## 3R-AlCuO2, substitutional Co impurity at the Cu site, 1 out of 16
HSE06 results
calculated maximum gap around the Fermi energy: 2.567 eV
calculated energy of the lowest unoccupied state relative to the highest occupied state: 2.567 eV
net magnetic moment of the simulation cell (spin only): 2 μB
maximum site-projected spin moment: 1.986 μB

## (100) Ge2ScY2 surface (P4/mbm), 7.3-Å-thick slab
SevenNet-0 (machine-learned potential) results
surface energy per unit area: 1.2 J/m²

## Hf2Pt3S7Se3 (Cm), isolated sheet, 1 layer thick
rVV10 results
calculated band gap: 0.7 eV

## PdSbSr (I41md)
HSE03 results
electronic DOS in a window of about ±0.4 eV centered on the Fermi energy: 0.383 states/eV per atom